Computed values

Task: estimate the r²SCAN ΔSCF on r²SCAN+rVV10 geometries result for an N atom (bonded to 2 C and Hf, and to Zr of the surface; one of 2 alike) of intact adsorbed HfCp(NMe2)3 on pristine (-111) facet of m-ZrO2 (surface coverage 0.75 nm⁻²) (remark: not checked against measurements).
Answer: core-level N 1s binding-energy shift relative to N bonded to 2 C and Hf in gaseous HfCp(NMe2)3, a mean over 3 such atoms -0.09 eV, initial-state contribution to the N 1s core-level binding-energy shift relative to N bonded to 2 C and Hf in gaseous HfCp(NMe2)3, averaged over 3 such atoms 1.02 eV and final-state (screening) part of the N 1s shift relative to N bonded to 2 C and Hf in gaseous HfCp(NMe2)3, a mean over 3 such atoms -1.11 eV

Q: What does PBEsol ΔSCF on r²SCAN+rVV10 geometries give for an N atom (in NH2; bonded to 2 H, and to 2 Pd of the surface) of the adsorbed product of the step NH3 → NH2* + H* (NH3 dissociates at a bond to H) on bare Pd(111) (coverage 0.95 per nm²) (remark: not checked against measurements; the product may have lower forms)?
A: The EB(N 1s) + Φ(adsorbate-free surface) − EB(N 1s of N bonded to 3 H in gas-phase NH3) is -2.25 eV.

Task: estimate the r²SCAN ΔSCF result for Y_Al-N_i in wurtzite AlN (charge -1, atom: N with 1 N at 1.49 Å, 2 Al at 1.76 to 1.87 Å and 1 Y at 2.19 Å, part of the defect) (remark: such values missed their lab check).
Answer: ΔEB(N 1s) relative to the perfect crystal -0.94 eV, initial-state term of ΔEB(N 1s) (defective minus perfect crystal) -0.87 eV and ΔEB(N 1s) due to final-state effects (vs. the pristine host) -0.07 eV

Task: estimate the RPBE ΔSCF on r²SCAN+rVV10 geometries result for an N atom (bonded to 2 C and Si, and to Si of the surface) of intact adsorbed SiH3(NMe2) on clean NiSi(010) slab (Miller indices referred to the Pnma cell with b shortest) (surface coverage 0.89 nm⁻²) (remark: not checked against measurements; the thin slab distorts; the surface is metastable, as it has a lower form).
Answer: core-level N 1s binding-energy shift (relative to N bonded to 2 C and Si in gaseous SiH3(NMe2), after adding the adsorbate-free surface's work function) 0.30 eV